Computed values

Crystal  Space group  Functional  Volume [Å³/atom]
Au2PbPBi  Amm2  PBEsol  27.2